Calculated properties

LAK on r²SCAN geometries gives InGaZnO₄ in the R3m structure with 11.1% Mn occupancy of the In positions (dopant density 1.4×10²¹ cm⁻³) (crystal with Ga and Zn in separate layers, periodic array of neutral dopants, at the undoped r2SCAN lattice, no spin-orbit coupling) (remark: not checked against measurements) a Mn d-band center (majority spin, in the conduction band) relative to the valence band maximum of 2.20 eV, a bottom of the Mn d level in the majority-spin channel of the conduction band, relative to the valence band maximum of 2.18 eV, a top of the majority-spin Mn d level in the conduction band above the valence band edge of 2.24 eV, a fractional occupation of the majority-spin Mn d level in the CB of 0.0 % and a Mn contribution to the Mn d level in the conduction band, majority-spin channel of 63 %.